Computed values

r2SCAN+rVV10 predicts that the reaction O-H* + MoOCl4 → O-MoOCl3* + HCl at a full inhibitor layer of aniline (bound by aniline + OH* → C6H6N* + H2O; 4.5 per nm²), less one molecule per cell, on amorphous Al2O3 with 7.2 OH/nm² (1.11 nm² cell) (remark: not checked against measurements; from a constrained structure, not a true saddle; one patch of a glass that a learned potential made; the slab has a lower form; the true top may be higher) has a saddle-point energy relative to the isolated reactants of 0.64 eV, an activation barrier from the adsorbed state of 1.89 eV and an ETS(inhibited) − ETS(uninhibited), each at its best site of 1.91 eV. optB88-vdW//r2SCAN+rVV10 predicts that the reaction MoCl5 → MoCl4* + Cl* at a full inhibitor layer of diethyl disulfide (bound by Et2S2 → 2 C2H5S*; 2.7 per nm²), less one molecule per cell, on bare tungsten(110) (1.48 nm² cell) (remark: not checked against measurements; from a constrained structure, not a true saddle; the inhibitors move aside, over an unknown barrier) has a saddle-point energy relative to the isolated reactants of -5.66 eV, an activation barrier from the adsorbed state of 0.50 eV and an ETS(inhibited) − ETS(uninhibited), each at its best site of 0.34 eV. r2SCAN+rVV10 gives the reaction [C4H9S]* + Ru(EtCp)2 → EtCp* + [C4H9S]Ru(EtCp) (Ru(EtCp)2 = bis(ethylcyclopentadienyl)ruthenium) at a full inhibitor layer of butanethiol (bound by BuSH + OH* → C4H9S* + H2O; 2.7 per nm²), less one molecule per cell, on amorphous TiO2 with 4.1 OH/nm² (1.46 nm² cell) (remark: not checked against measurements; a higher saddle may lie on the way; from a constrained structure, not a true saddle; one patch of a glass that a learned potential made; the constraint may raise the top; the products lie above the transition state) a saddle-point energy relative to the isolated reactants of 1.23 eV. rev-vdW-DF2//r2SCAN+rVV10 predicts that the reaction Ru(cymene)(chd) → C16H21Ru* + H* (by C-H scission; Ru(cymene)(chd) = (1,3-cyclohexadiene)(p-cymene)ruthenium) at a full inhibitor layer of bis(dimethylamino)dimethylsilane (bound by SiMe2(NMe2)2 → SiC6H17N2* + ½ H2; 1.9 per nm²) on bare ruthenium(0001) (1.57 nm² cell) (remark: not checked against measurements; an unconfirmed saddle; the inhibitors move aside, over an unknown barrier) has a saddle-point energy relative to the isolated reactants of 1.64 eV, an activation barrier from the adsorbed state of 2.28 eV and an ETS(inhibited) − ETS(uninhibited), each at its best site of 3.47 eV. optB88-vdW//r2SCAN+rVV10 predicts that the reaction O-H* + MoO2Cl2 → O-MoO2Cl* + HCl at a full inhibitor layer of bis(dimethylamino)dimethylsilane (bound by SiMe2(NMe2)2 + H* → SiC4H12N* + C2H7N; 2.1 per nm²), less one molecule per cell, on amorphous SiO2 with 4.1 OH per nm² (1.45 nm² cell) (remark: not checked against measurements; a higher saddle may lie on the way; an unconfirmed saddle; one patch of a glass that a learned potential made; the reference layer relaxed to a lower form; the slab has a lower form) has a saddle-point energy relative to the isolated reactants of 0.09 eV and an activation barrier from the adsorbed state of 0.79 eV. optB88-vdW//r2SCAN+rVV10 gives the reaction Mo(PhEt)2 → Mo(PhEt)* + PhEt* (Mo(PhEt)2 = bis(ethylbenzene)molybdenum) at a full inhibitor layer of aniline (bound by aniline → C6H6N* + ½ H2; 4.5 per nm²), less one molecule per cell, on clean TiN(100) (1.78 nm² cell) (remark: not checked against measurements; a structure isn't fully relaxed; from a constrained structure, not a true saddle) a saddle-point energy relative to the isolated reactants of 4.26 eV and an ETS(inhibited) − ETS(uninhibited), each at its best site of 4.42 eV. r2SCAN+rVV10 gives the reaction HfCp(NMe2)3 → C11H22HfN3* + H* (by C-H scission; HfCp(NMe2)3 = (cyclopentadienyl)tris(dimethylamido)hafnium) at a full inhibitor layer of 1,2,4-triazole (bound by triazole → C2H2N3* + ½ H2; 5.4 per nm²) on bare copper(111) (1.48 nm² cell) (remark: not checked against measurements; an unconfirmed saddle; the inhibitors move aside, over an unknown barrier) a saddle-point energy relative to the isolated reactants of -0.01 eV, an activation barrier from the adsorbed state of 1.31 eV and an ETS(inhibited) − ETS(uninhibited), each at its best site of 0.64 eV. optB88-vdW//r2SCAN+rVV10 gives the reaction [C4H9S]* + MoOF4 → F* + [C4H9S]MoOF3* at a full inhibitor layer of butanethiol (bound by BuSH → C4H9S* + ½ H2; 5.9 per nm²), less one molecule per cell, on bare molybdenum(110) (1.54 nm² cell) (remark: not checked against measurements; a structure isn't fully relaxed; from a constrained structure, not a true saddle; its electronic state is in doubt; the top may be a constrained point on the way into the layer) a saddle-point energy relative to the isolated reactants of -1.40 eV. r2SCAN+rVV10 gives the reaction O-H* + HfCp(NMe2)3 → O-Hf(C5H5)(NMe2)2* + HNMe2 (HfCp(NMe2)3 = (cyclopentadienyl)tris(dimethylamido)hafnium) at a full inhibitor layer of aniline (bound by aniline + OH* → C6H6N* + H2O; 4.2 per nm²), less one molecule per cell, on amorphous HfO2 with 6.7 OH/nm² (1.19 nm² cell) (remark: not checked against measurements; a surface atom is drawn up, over an unknown barrier; an unconfirmed saddle; one patch of a glass that a learned potential made) a saddle-point energy relative to the isolated reactants of 0.74 eV, an activation barrier from the adsorbed state of 1.55 eV and an ETS(inhibited) − ETS(uninhibited), each at its best site of 2.47 eV. HSE06-D3(BJ)//r2SCAN+rVV10 predicts that the reaction N-H* + HfCp(NMe2)3 → N-Hf(C5H5)(NMe2)2* + HNMe2 (HfCp(NMe2)3 = (cyclopentadienyl)tris(dimethylamido)hafnium) at a full inhibitor layer of hexafluoroacetylacetone (enol) (bound by Hhfac + NH2* → C5HO2F6* + NH3; 1.7 per nm²) on a-Si3N4 surface bearing 4.3 NH2 groups and 4.3 NH groups per nm² (1.16 nm² cell) (remark: not checked against measurements; an unconfirmed saddle; its edge-sharing tetrahedra may be unusually reactive; one patch of a glass that a learned potential made; the slab has a lower form) has a saddle-point energy relative to the isolated reactants of 1.40 eV, an activation barrier from the adsorbed state of 2.00 eV and an ETS(inhibited) − ETS(uninhibited), each at its best site of 1.99 eV. HSE06-D3(BJ)//r2SCAN+rVV10 gives the reaction O-H* + Ru(tmm)(CO)3 → O-Ru(CO)3(tmm·H)* (Ru(tmm)(CO)3 = tricarbonyl(trimethylenemethane)ruthenium) at a full inhibitor layer of acetylacetone (enol) (bound by Hacac + OH* → C5H7O2* + H2O; 2.8 per nm²) on Cu2O(100) slab with 5.6 bridge-bonded OH per nm² (native Cu oxide model) (1.43 nm² cell) (remark: not checked against measurements; a higher saddle may lie on the way; from a constrained structure, not a true saddle; the true top may be higher) a saddle-point energy relative to the isolated reactants of 2.66 eV, an activation barrier from the adsorbed state of 3.10 eV and an ETS(inhibited) − ETS(uninhibited), each at its best site of 2.35 eV. r2SCAN+rVV10 gives the reaction Si-O + HF → Si-F + H-O of one molecule with one Si-O bond in amorphous MgSiO3 (lowest found in a search over such bonds) (remark: barely checked against measurements; a learned potential made the glass; probably about 0.2 eV too low, to judge by coupled cluster on molecules; the search is unsure in glasses with a metal; the molecule may have easier ways to react; the attacked bond doesn't fully break) an energy of the activated complex relative to the free gas and the bare glass of -0.32 eV.